Calculated properties

| crystal | system | functional | remark | effective on-site correlation energy U at charge 0 [eV] |
|---|---|---|---|---|
| a-O75W25 | Cl_{i} defect, mean across sites | HSE06 | this method failed its lab check; a learned potential made the glass | -1.36 |
| a-Hf18.18N18.18O45.45Si18.18 | Br_{O} defect, mean across sites | HSE06 | this method failed its lab check in oxides; a learned potential made the glass; only 1 of 6 sites gave a value | 0.43 |